Crystal  Symmetry  Case  Functional  Remark  Result
gas-phase dissociative electron attachment e⁻ + YMe2(OH) → YMe(OH)⁻ + CH3  -  -  r²SCAN-D4//ωB97X-D3(BJ)  not checked against measurements  thermochemical reaction threshold ΔE(0 K) 1.86 eV
the gas-phase dissociation RuH3 → RuH2 + H  -  -  PBE0-D3(BJ)//ωB97X-D3(BJ)  not checked against measurements  dissociation energy at 0 K 2.43 eV
In-Ga-Zn oxide (amorphous, 1:2:1 metal atomic ratio)  -  Ga atom (bonded to 4 O; 3.21 Å from the defect) at interstitial H (charge -1; as H on metal; nearest metals Ga at 1.6 Å, Zn at 2.1 Å, Ga at 2.7 Å, Ga at 3.1 Å and Ga at 3.2 Å)  r2SCAN  such values missed their lab check; a learned potential made the glass; usually not the lowest form at this charge; includes a lasting rearrangement of the glass  gallium-71 quadrupolar coupling C_Q -8.2 MHz; asymmetry ηQ of the quadrupole coupling tensor 0.74
the aqueous cleavage of the Si-N bond of Si(OSiH3)3-NHSiH3 (a cluster model of silicon oxynitride) by F⁻  -  3 further explicit waters, etchant at 1 mol/L, associative path  r²SCAN-D4/SMD//B3LYP-D4  this method missed its lab check; ωB97M-V's Si-N barriers are far below those from measured etch rates  Gibbs free energy of activation ΔG‡ at 25 °C for the greatest climb from the reactants or any previously reached minimum 71.5 kJ/mol; log10 of the reaction rate per bond in 1/s from the Eyring equation at 25 °C with 1 M etchant 0.3
isolated Mo adatom on Mg(0001)  -  -  r²SCAN+rVV10  -  distance to the closest Mg atom at the transition state for the easiest surface hop 2.86 Å; Δz from the clean surface's topmost atom, at the saddle point of the hop with the lowest activation energy 2.04 Å; absolute Hirshfeld spin moment of the adatom at the saddle point of the easiest hop 4.58 μ_B
In-Ga-Zn oxide (amorphous, 10:1:1 metal atomic ratio)  -  In atom (with a share of the trapped electrons; neighbours O at 2.16, 2.23, 2.33 and 2.64 Å; nearest metal In at 3.03 Å; 3.27 Å from the defect) at an O vacancy holding one H (charge -1; as H on metal; the missing O was bonded to 2 In and 1 Ga; nearest metals Ga at 2.0 Å, In at 2.7 Å, In at 3.0 Å, In at 3.1 Å and In at 3.4 Å)  r²SCAN ΔSCF  not checked against measurements; a learned potential made the glass; it may ionize in a larger cell; metals trap two of the electrons, and in HSE06 such forms are almost never as stable as charge +1; includes a lasting rearrangement of the glass; without the cell's charged background, about 0.2 eV higher per unit of positive charge  In 3d binding energy relative to the average for indium in the defect-free film -0.50 eV
amorphous indium zinc oxide with an atomic In:Zn ratio of 2:1  -  O atom (neighbours In at 2.14 Å (which has 6 O), In at 2.15 Å (4 O), In at 2.22 Å (6 O); 2.65 Å from the defect) at interstitial H (charge -1; as H on metal; nearest metals Zn at 1.7 Å, In at 1.8 Å, Zn at 3.0 Å, In at 3.2 Å and In at 3.3 Å)  r2SCAN  not checked against measurements; a learned potential made the glass; usually not the lowest form at this charge; without the cell's charged background, about 0.2 eV higher per unit of positive charge; with the core hole its sign may differ  initial-state oxygen 1s core-electron binding energy minus its mean value in the film without defects 0.23 eV; initial-state O 1s core-level binding energy shift relative to the same atom in the defect-free structure -0.31 eV
gas-phase dissociative electron attachment e⁻ + Mo(NtBu)2Cl → Mo(NtBu)2 + Cl⁻  -  -  ωB97M-V//ωB97X-D3(BJ)  not checked against measurements; a ground state's spin is unsure  thermochemical reaction threshold ΔE(0 K) 1.18 eV
polar orthorhombic (Pca21) Hf0.5Zr0.5O2 with Ce on 3.12% of the cation sites  -  stress-free, one quasi-random Zr16Hf15CeO64 cell  PBEsol  not checked against measurements  Hill average of the bulk modulus, KH 213 GPa; shear modulus (Voigt–Reuss–Hill average) 106 GPa
amorphous In2O3  -  In atom (bonded to 5 O and 1 H; to 6 O without the defect; 2.03 Å from the defect) at an O vacancy holding one H (charge +1; as H on metal; the missing O was bonded to 4 In; nearest metals In at 2.0 Å, In at 2.1 Å, In at 2.4 Å, In at 2.4 Å and In at 3.7 Å)  r2SCAN  such values missed their lab check, which had only other elements; a learned potential made the glass  ¹¹⁵In quadrupolar coupling constant C_Q 95 MHz; asymmetry ηQ of the quadrupole coupling tensor 0.85
interstitial H near the interface of Al2O3 on Si(001)  -  0.2 Å into the Si from interface 2, the lower (001) face of Si against Al2O3, bonded to 1 O at charge +1, bonded to 1 Si at charge -1  r2SCAN  one site in one model; not converged with the cell's size; its depth differs with its charge; the same calculation in HSE06 missed its lab check  Hubbard U of the defect level, U_eff, with q = 0 as the middle charge state -0.79 eV
YF3 surface with (010) orientation  -  top Y atom (originally bonded to 8 F) carrying 1 HCOO (the surface has 1 F fewer), 1.66 nm² surface cell  r²SCAN+rVV10  -  net Bader charge on the Y atom 2.42 e; total Bader charge of the ligands -0.78 e; outward relaxation of the Y atom 0.11 Å; minimum Y-surface bond length 2.24 Å; residual coordination number of the Y atom to the surface 8
substitutional N at the O site in amorphous InGaZnO4  -  nearest neighbors of the original O atom: Ga (1.86 Å), In (2.17 Å), Zn (2.18 Å), Zn (2.19 Å)  HISS  a learned potential made the glass; not checked against measurements, and a related check on crystals missed; a single hole may be bound too weakly; one site in one model  (0/+1) charge transition level below the CBM 0.93 eV; (-1/0) charge transition level below the CBM 0.92 eV; (0/+1) charge transition level above the VBM 2.56 eV; (-1/0) charge transition level above the VBM 2.57 eV
gaseous BFBr  -  name: bromofluoroboron  CCSD(T)//ωB97X-D3(BJ)  not checked against measurements  IE_v 9.17 eV; electron affinity (vertical) 0.93 eV; electron affinity (adiabatic) 1.72 eV; anion vertical detachment energy 3.10 eV
PZT 50/50 (Pb2ZrTiO6)  No. 160  zinc interstitial defect (Zn_i)  HSE06  -  nearest-neighbour distance dNN of Zn (neighbour: O), charge +2 2.01 Å; nearest-neighbour distance dNN of Zn (neighbour: O), charge +1 2.01 Å; nearest-neighbour distance dNN of Zn (neighbour: O), charge 0 2.05 Å
Ru2Al3  I4/mmm  interstitial F, under 1 bar of F2, if no compound forms  r2SCAN  not checked against measurements; beyond the dilute limit, so only a formal value  log10 of the fluorine solubility (atoms per host atom) at 100 °C 0.0; log10 of the fluorine solubility (atoms per host atom) at 400 °C -1.6